## cubic CuPd in Pm-3m, on the lattice of BePd
optB86b-vdW results
theoretical band-gap energy: 0.00 eV

## antifluorite K2Te
HSE06@PBE results
theoretical band-gap energy: 2.96 eV

## rock-salt BaS in Fm-3m
HSE results
theoretical band-gap energy: 3.09 eV
measured: band gap 3.8 eV (rock salt)

## B1 LiCl, at 2.5 GPa
HSE results
theoretical band-gap energy: 8.19 eV
measured: LiCl (Fm-3m) at ambient pressure: band gap 9.5 eV (approximate, exciton absorption not clearly separated, optical absorption)

## BaMg2Bi2 in P-3m1
AM05 results
theoretical band-gap energy: 0.58 eV

## rhombohedral Ta3W3Al2 in R32
r²SCAN results
theoretical band-gap energy: 0.00 eV

## antifluorite Rb2Se in Fm-3m
GLLB-SC results
theoretical band-gap energy: 5.02 eV

## rutile SnO2 in P42/mnm
GGA-PBEsol results
theoretical band-gap energy: 0.84 eV
measured: band gap 3.7 eV (rutile)